* NH4Y(C2O4)(SO4)·H2O in P21/c, H vacancy, site 4e at 0.03 0.59 0.26, in equilibrium with the phases into which the crystal would decompose: r²SCAN+rVV10 with HSE06 band edges formation energy at the VBM for charge state +1 0.73 eV, formation energy at the VBM for charge state 0 2.27 eV, formation energy at the VBM for charge state -1 4.82 eV
* MgZnSe₂ in No. 115, Se antisite on the Zn site, at the chemical potential limit most favorable to the defect: r²SCAN+rVV10 with HSE06 band edges formation energy at the VBM for charge state +2 0.57 eV, formation energy at the VBM for charge state +1 0.92 eV, formation energy at the VBM for charge state 0 1.71 eV, formation energy at the VBM for charge state -1 3.62 eV, formation energy at the VBM for charge state -2 5.52 eV